Computed values

GGA-PBEsol gives TaNbW3 (space group I4mm) a calculated E_gap of 0.0 eV.

HSE06 hybrid DFT gives Si4C3Ge (space group Pmm2) a calculated E_gap of 0.0 eV.

HSE06 hybrid DFT predicts that MgHg3Se3Te (space group Pmm2) has a calculated E_gap of 0.4 eV.

r2SCAN+rVV10 gives magnesium zirconate (MgZrO3) (space group Imma) a calculated E_gap of 3.7 eV.

revTPSS gives LaMn2Ga2 (space group I4/mmm) (remark: not the ground state) a calculated E_gap of 0.0 eV.

GW (G0W0@r2SCAN) gives Sr2AuP (space group R3m) (on the lattice of Ba2AuP) a calculated E_gap of 1.6 eV.

HISS gives Al3GaP2As2 (space group Amm2) (+0.8% [100] uniaxial strain) a calculated E_gap of 2.2 eV.

HSE06 hybrid DFT gives SiC (space group P3m1) a calculated E_gap of 2.6 eV. Measurements on SiC (phase not stated) find a band gap of 2.99 eV (indirect).

optPBE-vdW gives Sr2CuZn (space group R3m) (cell parameters taken from Ba2CuZn) a calculated E_gap of 0.0 eV.

rev-vdW-DF2 predicts that 1T-HfS2 (space group P-3m1) (remark: doubtful: two programs disagree under rev-vdW-DF2) has a calculated E_gap of 1.0 eV. In the lab, it shows a band gap of 1.96 eV (indirect).

HSE06 hybrid DFT gives KNa4F5 (space group R-3m) a calculated E_gap of 8.3 eV.

HSE06 hybrid DFT predicts that La4HfZr3Ge4 (space group C2/m) has a calculated E_gap of 0.0 eV.